- β-Si3N4(0001) with 6.0 NH2 and 6.0 NH per nm², etch step (*N)2(*NH)Si(SH) + HF(g) + H2O(g) → (*N)2SiF(SH) + *NH2 + H2O(g) (HF breaking the Si-N back bond (to *NH), with H2O as the proton's relay), 1.50 nm² cell: HSE06-D3(BJ)//r2SCAN+rVV10 (remark: r2SCAN+rVV10 missed its lab check on barriers; a higher saddle may lie on the way; a proton is already shared or passed in the adsorbed state; the path runs on past a lower adduct) Ea (from the adsorbed state) 2.24 eV, overall energy barrier (largest increase from any state to a subsequent one, including desorption) 2.69 eV
- pristine Al(111) slab, band of the Mo-O stretch of O bonded to Al and Mo (one mode per cell) at the reacting site after the step MoO2Cl2 → MoOCl2* + O*, 1.1 nm² cell: r2SCAN+rVV10 (remark: the product may have lower forms) average length of the bonds undergoing the stretching vibration 1.839 Å, Cartesian harmonic force constant k coupling the two atoms along their bond 21.5 eV/Å²
- monoclinic zirconia, Sc_Zr–Sc_Zr center, charge -1, spin 1/2, about C1 symmetry, nucleus: O with 2 Sc at 2.15 to 2.19 Å and 1 Zr at 2.24 Å, with the most spin: HSE (remark: this charge is never the stable one) p-orbital spin population in the atom's PAW sphere 0.688 electrons
- bixbyite indium oxide, Si_In–V_In center, charge -2, C1 symmetry, local vibrational mode: the 4th highest of 4: r²SCAN kinetic energy distribution (KED) fraction for the most strongly contributing of 3 O atoms located 1.68 Å from the defect Si 0.31, fraction of the mode's kinetic energy on an O atom 1.68 Å from the defect's Si (2nd largest fraction among 3 such atoms) 0.30, KE(defect Si)/KE(mode) 0.23, fraction of the mode's kinetic energy on an O atom 1.68 Å from the defect's Si (3rd largest fraction among 3 such atoms) 0.06, angular deviation from ⟨110⟩ of the motion of the silicon atom in the defect 20 °